Relaxed structures from a DFT study of the reaction SiH2Cl2 → SiH2Cl* + Cl* (dissociative adsorption) on bare Au(111)

They can include metastable forms and reference structures, such as a clean host or a free molecule. Learned potentials proposed many of the starting structures, and made any amorphous part.

A slab (Au64Cl2H2Si), relaxed in r2SCAN+rVV10 with the first 32 atoms held:
69
Lattice="11.5975 0 0 -5.7987 10.0437 0 0 0 25" pbc="T T F"
Au 0 1.674 6
Au 2.899 1.674 6
Au 5.799 1.674 6
Au 8.698 1.674 6
Au -1.45 4.185 6
Au 1.45 4.185 6
Au 4.349 4.185 6
Au 7.248 4.185 6
Au -2.899 6.696 6
Au 0 6.696 6
Au 2.899 6.696 6
Au 5.799 6.696 6
Au -4.349 9.207 6
Au -1.45 9.207 6
Au 1.45 9.207 6
Au 4.349 9.207 6
Au 1.45 0.837 8.367
Au 4.349 0.837 8.367
Au 7.248 0.837 8.367
Au 10.148 0.837 8.367
Au 0 3.348 8.367
Au 2.899 3.348 8.367
Au 5.799 3.348 8.367
Au 8.698 3.348 8.367
Au -1.45 5.859 8.367
Au 1.45 5.859 8.367
Au 4.349 5.859 8.367
Au 7.248 5.859 8.367
Au -2.899 8.37 8.367
Au 0 8.37 8.367
Au 2.899 8.37 8.367
Au 5.799 8.37 8.367
Au 2.889 0.008 10.716
Au 5.791 0.008 10.715
Au 8.689 0.005 10.716
Au 11.586 0.005 10.714
Au 1.441 2.516 10.716
Au 4.339 2.517 10.719
Au 7.238 2.516 10.716
Au 10.139 2.513 10.716
Au -0.007 5.028 10.719
Au 2.892 5.029 10.716
Au 5.786 5.028 10.716
Au 8.686 5.027 10.717
Au -1.458 7.541 10.719
Au 1.444 7.541 10.716
Au 4.338 7.54 10.716
Au 7.235 7.542 10.717
Au -0.011 1.68 13.107
Au 2.885 1.684 13.116
Au 5.784 1.684 13.112
Au 8.682 1.679 13.107
Au -1.466 4.19 13.089
Au 1.443 4.191 13.105
Au 4.335 4.194 13.115
Au 7.227 4.191 13.105
Au -2.92 6.707 13.09
Au -0.003 6.712 13.1
Au 2.89 6.705 13.113
Au 5.779 6.705 13.109
Au -4.366 9.221 13.108
Au -1.463 9.225 13.103
Au 1.438 9.22 13.111
Au 4.335 9.216 13.113
H -0.1 6.648 15.635
Cl -1.185 4.076 16.343
Cl -2.873 6.968 16.344
Si -1.046 6.096 16.635
H -0.637 6.334 18.029

A slab (Au64Cl2H2Si), relaxed in r2SCAN+rVV10 with the first 32 atoms held:
69
Lattice="11.5975 0 0 -5.7987 10.0437 0 0 0 25" pbc="T T F"
Au 0 1.674 6
Au 2.899 1.674 6
Au 5.799 1.674 6
Au 8.698 1.674 6
Au -1.45 4.185 6
Au 1.45 4.185 6
Au 4.349 4.185 6
Au 7.248 4.185 6
Au -2.899 6.696 6
Au 0 6.696 6
Au 2.899 6.696 6
Au 5.799 6.696 6
Au -4.349 9.207 6
Au -1.45 9.207 6
Au 1.45 9.207 6
Au 4.349 9.207 6
Au 1.45 0.837 8.367
Au 4.349 0.837 8.367
Au 7.248 0.837 8.367
Au 10.148 0.837 8.367
Au 0 3.348 8.367
Au 2.899 3.348 8.367
Au 5.799 3.348 8.367
Au 8.698 3.348 8.367
Au -1.45 5.859 8.367
Au 1.45 5.859 8.367
Au 4.349 5.859 8.367
Au 7.248 5.859 8.367
Au -2.899 8.37 8.367
Au 0 8.37 8.367
Au 2.899 8.37 8.367
Au 5.799 8.37 8.367
Au 2.888 0.004 10.716
Au 5.788 0.006 10.718
Au 8.688 0.002 10.715
Au 11.588 0.002 10.717
Au 1.441 2.513 10.717
Au 4.339 2.515 10.718
Au 7.237 2.515 10.718
Au 10.137 2.512 10.716
Au -0.01 5.029 10.721
Au 2.892 5.028 10.717
Au 5.787 5.029 10.715
Au 8.684 5.028 10.717
Au -1.462 7.54 10.717
Au 1.441 7.539 10.717
Au 4.341 7.539 10.717
Au 7.235 7.54 10.716
Au -0.014 1.672 13.107
Au 2.888 1.677 13.11
Au 5.784 1.68 13.116
Au 8.679 1.675 13.106
Au -1.47 4.185 13.089
Au 1.439 4.185 13.092
Au 4.338 4.19 13.109
Au 7.227 4.191 13.107
Au -2.921 6.707 13.104
Au -0.015 6.715 13.102
Au 2.889 6.706 13.107
Au 5.783 6.702 13.116
Au -4.364 9.213 13.115
Au -1.467 9.218 13.113
Au 1.436 9.217 13.111
Au 4.335 9.213 13.113
H -0.069 6.601 15.626
Cl -1.688 4.329 16.338
Cl 1.655 4.414 16.365
Si -0.047 5.514 16.634
H -0.071 5.995 18.025

A slab (Au64Cl2H2Si), relaxed in r2SCAN+rVV10 with the first 32 atoms held:
69
Lattice="11.5975 0 0 -5.7987 10.0437 0 0 0 25" pbc="T T F"
Au 0 1.674 6
Au 2.899 1.674 6
Au 5.799 1.674 6
Au 8.698 1.674 6
Au -1.45 4.185 6
Au 1.45 4.185 6
Au 4.349 4.185 6
Au 7.248 4.185 6
Au -2.899 6.696 6
Au 0 6.696 6
Au 2.899 6.696 6
Au 5.799 6.696 6
Au -4.349 9.207 6
Au -1.45 9.207 6
Au 1.45 9.207 6
Au 4.349 9.207 6
Au 1.45 0.837 8.367
Au 4.349 0.837 8.367
Au 7.248 0.837 8.367
Au 10.148 0.837 8.367
Au 0 3.348 8.367
Au 2.899 3.348 8.367
Au 5.799 3.348 8.367
Au 8.698 3.348 8.367
Au -1.45 5.859 8.367
Au 1.45 5.859 8.367
Au 4.349 5.859 8.367
Au 7.248 5.859 8.367
Au -2.899 8.37 8.367
Au 0 8.37 8.367
Au 2.899 8.37 8.367
Au 5.799 8.37 8.367
Au 2.891 0.004 10.716
Au 5.789 0.005 10.719
Au 8.689 0.005 10.716
Au 11.588 0.001 10.716
Au 1.442 2.516 10.719
Au 4.342 2.517 10.716
Au 7.236 2.516 10.716
Au 10.136 2.518 10.721
Au -0.011 5.026 10.721
Au 2.893 5.029 10.715
Au 5.789 5.028 10.717
Au 8.686 5.029 10.718
Au -1.461 7.54 10.714
Au 1.442 7.539 10.714
Au 4.341 7.536 10.715
Au 7.238 7.536 10.716
Au -0.013 1.675 13.089
Au 2.895 1.677 13.106
Au 5.786 1.68 13.114
Au 8.677 1.677 13.106
Au -1.478 4.197 13.104
Au 1.452 4.198 13.098
Au 4.341 4.191 13.112
Au 7.227 4.192 13.111
Au -2.914 6.707 13.111
Au -0.012 6.711 13.098
Au 2.889 6.707 13.109
Au 5.786 6.704 13.113
Au -4.358 9.209 13.107
Au -1.462 9.213 13.113
Au 1.436 9.214 13.112
Au 4.333 9.21 13.106
H -1.194 4.141 15.609
H 1.264 4.155 15.673
Cl 0.024 1.633 16.323
Si 0.02 3.684 16.329
Cl -0.035 4.361 18.249

A slab (Au64Cl2H2Si), relaxed in r2SCAN+rVV10 with the first 32 atoms held:
69
Lattice="11.5975 0 0 -5.7987 10.0437 0 0 0 25" pbc="T T F"
Au 0 1.674 6
Au 2.899 1.674 6
Au 5.799 1.674 6
Au 8.698 1.674 6
Au -1.45 4.185 6
Au 1.45 4.185 6
Au 4.349 4.185 6
Au 7.248 4.185 6
Au -2.899 6.696 6
Au 0 6.696 6
Au 2.899 6.696 6
Au 5.799 6.696 6
Au -4.349 9.207 6
Au -1.45 9.207 6
Au 1.45 9.207 6
Au 4.349 9.207 6
Au 1.45 0.837 8.367
Au 4.349 0.837 8.367
Au 7.248 0.837 8.367
Au 10.148 0.837 8.367
Au 0 3.348 8.367
Au 2.899 3.348 8.367
Au 5.799 3.348 8.367
Au 8.698 3.348 8.367
Au -1.45 5.859 8.367
Au 1.45 5.859 8.367
Au 4.349 5.859 8.367
Au 7.248 5.859 8.367
Au -2.899 8.37 8.367
Au 0 8.37 8.367
Au 2.899 8.37 8.367
Au 5.799 8.37 8.367
Au 2.889 0.004 10.714
Au 5.789 0.006 10.717
Au 8.691 0.005 10.715
Au 11.589 0.003 10.716
Au 1.442 2.513 10.716
Au 4.341 2.515 10.717
Au 7.238 2.516 10.718
Au 10.136 2.514 10.715
Au -0.011 5.025 10.72
Au 2.894 5.028 10.716
Au 5.792 5.028 10.716
Au 8.686 5.028 10.716
Au -1.462 7.54 10.716
Au 1.443 7.54 10.716
Au 4.344 7.54 10.715
Au 7.238 7.539 10.716
Au -0.014 1.675 13.103
Au 2.891 1.677 13.106
Au 5.787 1.68 13.115
Au 8.684 1.677 13.111
Au -1.473 4.185 13.102
Au 1.444 4.191 13.089
Au 4.343 4.19 13.107
Au 7.233 4.19 13.113
Au -2.918 6.703 13.106
Au -0.011 6.708 13.089
Au 2.895 6.707 13.103
Au 5.788 6.703 13.113
Au -4.361 9.213 13.112
Au -1.465 9.217 13.107
Au 1.438 9.219 13.106
Au 4.337 9.213 13.112
H -1.336 4.265 15.701
Cl 1.453 3.933 16.332
Cl -0.212 6.839 16.336
Si -0.358 4.825 16.662
H -0.726 4.611 18.071

A slab (Au64Cl2H2Si), relaxed in r2SCAN+rVV10 with the first 32 atoms held:
69
Lattice="11.5975 0 0 -5.7987 10.0437 0 0 0 25" pbc="T T F"
Au 0 1.674 6
Au 2.899 1.674 6
Au 5.799 1.674 6
Au 8.698 1.674 6
Au -1.45 4.185 6
Au 1.45 4.185 6
Au 4.349 4.185 6
Au 7.248 4.185 6
Au -2.899 6.696 6
Au 0 6.696 6
Au 2.899 6.696 6
Au 5.799 6.696 6
Au -4.349 9.207 6
Au -1.45 9.207 6
Au 1.45 9.207 6
Au 4.349 9.207 6
Au 1.45 0.837 8.367
Au 4.349 0.837 8.367
Au 7.248 0.837 8.367
Au 10.148 0.837 8.367
Au 0 3.348 8.367
Au 2.899 3.348 8.367
Au 5.799 3.348 8.367
Au 8.698 3.348 8.367
Au -1.45 5.859 8.367
Au 1.45 5.859 8.367
Au 4.349 5.859 8.367
Au 7.248 5.859 8.367
Au -2.899 8.37 8.367
Au 0 8.37 8.367
Au 2.899 8.37 8.367
Au 5.799 8.37 8.367
Au -0.003 0.014 10.737
Au 2.882 0.014 10.742
Au 5.796 0.011 10.706
Au 8.687 0.013 10.706
Au -1.454 2.528 10.744
Au 1.433 2.509 10.749
Au 4.335 2.514 10.725
Au 7.247 2.527 10.706
Au -2.893 5.015 10.733
Au -0.027 5.021 10.727
Au 2.899 5.029 10.702
Au 5.808 5.024 10.704
Au -4.353 7.542 10.723
Au -1.458 7.527 10.712
Au 1.443 7.536 10.713
Au 4.345 7.532 10.705
Au -0.159 1.737 13.09
Au 5.831 1.679 13.12
Au 8.619 1.657 13.119
Au 3.035 1.763 13.093
Au 1.473 4.241 13.054
Au 4.363 4.243 13.119
Au 7.213 4.194 13.12
Au -2.901 6.696 13.109
Au 0.015 6.735 13.113
Au 2.887 6.715 13.121
Au 5.761 6.674 13.114
Au -4.37 9.076 13.084
Au -1.428 9.208 13.066
Au 1.436 9.205 13.132
Au 4.296 9.187 13.064
Au -1.48 4.24 13.222
Cl 1.416 0.905 15
Si -1.377 4.218 15.576
H 0.005 4.013 16.067
H 9.326 3.187 16.15
Cl -2.015 6.041 16.331

A slab (Au64Cl2H2Si), relaxed in r2SCAN+rVV10 with the first 32 atoms held:
69
Lattice="11.5975 0 0 -5.7987 10.0437 0 0 0 25" pbc="T T F"
Au 0 1.674 6
Au 2.899 1.674 6
Au 5.799 1.674 6
Au 8.698 1.674 6
Au -1.45 4.185 6
Au 1.45 4.185 6
Au 4.349 4.185 6
Au 7.248 4.185 6
Au -2.899 6.696 6
Au 0 6.696 6
Au 2.899 6.696 6
Au 5.799 6.696 6
Au -4.349 9.207 6
Au -1.45 9.207 6
Au 1.45 9.207 6
Au 4.349 9.207 6
Au 1.45 0.837 8.367
Au 4.349 0.837 8.367
Au 7.248 0.837 8.367
Au 10.148 0.837 8.367
Au 0 3.348 8.367
Au 2.899 3.348 8.367
Au 5.799 3.348 8.367
Au 8.698 3.348 8.367
Au -1.45 5.859 8.367
Au 1.45 5.859 8.367
Au 4.349 5.859 8.367
Au 7.248 5.859 8.367
Au -2.899 8.37 8.367
Au 0 8.37 8.367
Au 2.899 8.37 8.367
Au 5.799 8.37 8.367
Au 0 0.012 10.738
Au 2.882 0.012 10.744
Au 5.795 0.009 10.706
Au 8.687 0.012 10.705
Au -1.457 2.528 10.739
Au 1.434 2.507 10.749
Au 4.336 2.512 10.724
Au 7.245 2.527 10.707
Au -0.031 5.017 10.739
Au 2.899 5.028 10.702
Au 5.81 5.022 10.704
Au 8.703 5.011 10.732
Au -4.349 7.536 10.723
Au -1.462 7.526 10.706
Au 1.442 7.534 10.711
Au 4.35 7.531 10.702
Au 1.489 4.24 13.049
Au -0.158 1.746 13.076
Au 5.832 1.674 13.12
Au 8.619 1.654 13.115
Au 3.04 1.758 13.093
Au 4.368 4.238 13.118
Au 7.209 4.188 13.131
Au -2.892 6.686 13.119
Au 0.01 6.74 13.105
Au 2.892 6.72 13.108
Au 5.763 6.666 13.116
Au -4.366 9.056 13.084
Au -1.429 9.204 13.067
Au 1.438 9.204 13.126
Au 4.302 9.189 13.059
Au -1.502 4.239 13.228
Cl 1.406 0.89 14.976
Si -1.323 4.15 15.575
H 9.943 2.817 16.127
Cl 0.647 4.531 16.133
H -2.146 5.18 16.249

A slab (Au64Cl2H2Si), relaxed in r2SCAN+rVV10 with the first 32 atoms held:
69
Lattice="11.5975 0 0 -5.7987 10.0437 0 0 0 25" pbc="T T F"
Au 0 1.674 6
Au 2.899 1.674 6
Au 5.799 1.674 6
Au 8.698 1.674 6
Au -1.45 4.185 6
Au 1.45 4.185 6
Au 4.349 4.185 6
Au 7.248 4.185 6
Au -2.899 6.696 6
Au 0 6.696 6
Au 2.899 6.696 6
Au 5.799 6.696 6
Au -4.349 9.207 6
Au -1.45 9.207 6
Au 1.45 9.207 6
Au 4.349 9.207 6
Au 1.45 0.837 8.367
Au 4.349 0.837 8.367
Au 7.248 0.837 8.367
Au 10.148 0.837 8.367
Au 0 3.348 8.367
Au 2.899 3.348 8.367
Au 5.799 3.348 8.367
Au 8.698 3.348 8.367
Au -1.45 5.859 8.367
Au 1.45 5.859 8.367
Au 4.349 5.859 8.367
Au 7.248 5.859 8.367
Au -2.899 8.37 8.367
Au 0 8.37 8.367
Au 2.899 8.37 8.367
Au 5.799 8.37 8.367
Au 2.885 0.004 10.705
Au 5.806 0.005 10.713
Au 8.702 0.018 10.73
Au 11.581 0.002 10.708
Au 1.437 2.51 10.706
Au 4.344 2.517 10.713
Au 7.261 2.498 10.735
Au 10.131 2.506 10.746
Au -2.894 5.021 10.748
Au -0.013 5.022 10.739
Au 2.896 5.031 10.707
Au 5.788 5.029 10.702
Au -1.457 7.518 10.743
Au 1.443 7.536 10.722
Au 4.34 7.548 10.705
Au 7.249 7.529 10.729
Au 0.048 1.636 13.127
Au 2.894 1.682 13.126
Au 5.738 1.689 13.098
Au -1.427 4.041 13.085
Au 1.488 4.17 13.078
Au 4.328 4.188 13.127
Au 7.18 4.197 13.057
Au 2.937 6.696 13.127
Au 5.735 6.695 13.129
Au -3.057 6.786 13.101
Au 0.134 6.77 13.086
Au -1.471 9.242 13.057
Au 1.457 9.233 13.111
Au 4.362 9.189 13.123
Au -4.375 9.252 13.126
Au 8.67 1.641 13.223
Cl -1.495 5.861 14.989
Si 8.576 1.673 15.577
H 8.992 2.988 16.118
H 9.39 0.596 16.185
Cl 6.626 1.368 16.23

A slab (Au64Cl2H2Si), relaxed in r2SCAN+rVV10 with the first 32 atoms held:
69
Lattice="11.5975 0 0 -5.7987 10.0437 0 0 0 25" pbc="T T F"
Au 0 1.674 6
Au 2.899 1.674 6
Au 5.799 1.674 6
Au 8.698 1.674 6
Au -1.45 4.185 6
Au 1.45 4.185 6
Au 4.349 4.185 6
Au 7.248 4.185 6
Au -2.899 6.696 6
Au 0 6.696 6
Au 2.899 6.696 6
Au 5.799 6.696 6
Au -4.349 9.207 6
Au -1.45 9.207 6
Au 1.45 9.207 6
Au 4.349 9.207 6
Au 1.45 0.837 8.367
Au 4.349 0.837 8.367
Au 7.248 0.837 8.367
Au 10.148 0.837 8.367
Au 0 3.348 8.367
Au 2.899 3.348 8.367
Au 5.799 3.348 8.367
Au 8.698 3.348 8.367
Au -1.45 5.859 8.367
Au 1.45 5.859 8.367
Au 4.349 5.859 8.367
Au 7.248 5.859 8.367
Au -2.899 8.37 8.367
Au 0 8.37 8.367
Au 2.899 8.37 8.367
Au 5.799 8.37 8.367
Au 11.591 0.009 10.721
Au -1.442 2.529 10.74
Au 1.429 2.526 10.739
Au 4.343 2.519 10.703
Au 7.237 2.519 10.703
Au -2.897 5.024 10.726
Au 2.884 5.024 10.723
Au 5.792 5.032 10.704
Au -1.441 7.525 10.731
Au 1.427 7.523 10.733
Au 4.342 7.528 10.704
Au 7.244 7.529 10.701
Au -2.91 10.035 10.7
Au -0.008 10.038 10.719
Au 2.895 10.034 10.701
Au -0.007 5.035 10.781
Au -0.007 1.503 13.084
Au 2.922 1.66 13.063
Au 5.787 1.68 13.111
Au 8.654 1.661 13.054
Au -1.622 4.249 13.103
Au 1.6 4.24 13.093
Au 4.394 4.183 13.121
Au 7.181 4.183 13.122
Au -2.956 6.734 13.119
Au 2.934 6.727 13.116
Au 5.788 6.694 13.126
Au -4.342 9.16 13.117
Au -1.48 9.244 13.099
Au 1.454 9.243 13.098
Au 4.319 9.161 13.113
Au -0.012 6.743 13.191
Cl -0.033 3.291 15
Si -0.007 6.817 15.551
H -1.222 6.195 16.121
H 1.205 6.179 16.113
Cl 0.008 8.785 16.229
